Computed values

Zr4NiZn3(110) (P4/mmm), 11.5 Å slab / HSE06 (remark: doubtful: it includes the strain energy of another functional's geometry) / surface energy: 1.7 J/m²
YNiGe2(100) (Cmcm), 6.1 Å slab / HSE06 (remark: doubtful: it includes the strain energy of another functional's geometry) / surface energy: 1.4 J/m²
MgGa2Al2(100) (I4/mmm), 10.3 Å slab / PBEsol / surface energy: 0.9 J/m²
La3Cu2Zn7(100) (C2/m), 4.4 Å slab / r2SCAN+SOC (remark: doubtful: it includes the strain energy of another functional's geometry) / surface energy: 1.0 J/m²
MoSi2-type Au2Al(100), 11.7 Å slab / HSE06 (remark: doubtful: it includes the strain energy of another functional's geometry) / surface energy: 1.2 J/m²
Ti3MoCu2 (P4/mmm), (110) surface, 4.4 Å film / SevenNet-0 (machine-learned potential) / surface energy: 1.6 J/m²
Fe3Co2Ni7(001) (C2), 18.1 Å slab / MEAM (force field) / surface energy: 1.9 J/m²
Ni3CuAl2(110) (P4/mmm), 6.1 Å slab / PBEsol / surface energy: 1.8 J/m²
W4Mo5(110) (I4/mmm), 6.7 Å slab / r2SCAN+SOC / surface energy: 3.3 J/m²
CdGa2SnO6(001) (C2/c), 8.3 Å slab / PBEsol / surface energy: 1.1 J/m²
Ca2IrZn6(0001) (P-3m1), 11.9 Å slab / PET-OMat-S (machine-learned potential) / surface energy: 0.7 J/m²
Ti4FePd3(110) (P4/mmm), 8.0 Å slab / EAM (force field) / surface energy: 1.6 J/m²
Ta2NbWC4 (P4mm), (110) surface, 4.4 Å film / PET-OMAD-S (machine-learned potential) / surface energy: 1.5 J/m²
YIrSi3(100) (I4mm), 8.3 Å slab / PET-MAD-S 1.6 (machine-learned potential) / surface energy: 1.4 J/m²
TiCo6Al5(010) (Cmmm), 12.0 Å slab / SOGGA (remark: doubtful: it includes the strain energy of another functional's geometry) / surface energy: 2.4 J/m²
CaCO3 (calcium carbonate) (P-1), (001) facet, 6.2 Å slab / r2SCAN / surface energy: 0.4 J/m²; vs experimental value: CaCO3 (R-3c): surface energy = 0.23 J/m² (single crystal, solid-vapour)
TiPtGe2(010) (Pmc21), 12.9 Å slab / r2SCAN / surface energy: 1.4 J/m²
Zr3Ir2RhAl3(10-10) (P-62m), 6.1 Å slab / MACE-MPA-0 (machine-learned potential) / surface energy: 1.9 J/m²
BeCdSe2(110) (I-42d), 4.0 Å slab / PBEsol / surface energy: 0.4 J/m²
YbFe4Ge2 (P42/mnm), (100) surface, 7.1 Å film / HSE06 (remark: doubtful: it includes the strain energy of another functional's geometry) / surface energy: 1.4 J/m²
Y2PdCuAl4(010) (Amm2), 10.6 Å slab / PET-OMAD-S (machine-learned potential) / surface energy: 1.5 J/m²
Zr4In2N(110) (I41/amd), 7.8 Å slab / HSE06 (remark: doubtful: it includes the strain energy of another functional's geometry) / surface energy: 1.9 J/m²
monoclinic ZrO2 (P21/c), (001) surface, 7.8 Å film / SevenNet-l3i5 (machine-learned potential) / surface energy: 1.1 J/m²; vs experimental value: ZrO2 (monoclinic, P21/c): mean surface energy = 2.9 J/m² (surface enthalpy, hydrated surface, averaged over facets, calorimetry on nanoparticles)
PdAu2Sn4(110) (C2/m), 11.7 Å slab / MACE-MPA-0 (machine-learned potential) / surface energy: 0.6 J/m²
RbNa2Bi(110) (Fm-3m), 8.5 Å slab / PET-MAD-S 1.6 (machine-learned potential) / surface energy: 0.3 J/m²
ordered Mg0.5Zn0.5Se(010) (Pna21), 8.2 Å slab / r2SCAN+rVV10 / surface energy: 0.5 J/m²
TaMoO4 (I41md), (110) surface, 7.3 Å film / r2SCAN+D3(BJ)-ATM / surface energy: 1.6 J/m²
ZrTiNbN3 (I4mm), (110) surface, 4.4 Å film / PET-OMat-S (machine-learned potential) / surface energy: 1.0 J/m²
RhNbO4(001) (P2/c), 5.1 Å slab / MACE-MPA-0 (machine-learned potential) / surface energy: 0.9 J/m²
FeCo4Al3(110) (P4/mmm), 8.0 Å slab / r2SCAN (remark: doubtful) / surface energy: 2.4 J/m²
Hf4MnFe3(110) (P4/mmm), 11.0 Å slab / BEEF-vdW (remark: doubtful: it includes the strain energy of another functional's geometry) / surface energy: 2.4 J/m²
Cd2HgZn2Se5 (R3m), (11-20) surface, 4.2 Å film / MACE-MPA-0 (machine-learned potential) / surface energy: 0.2 J/m²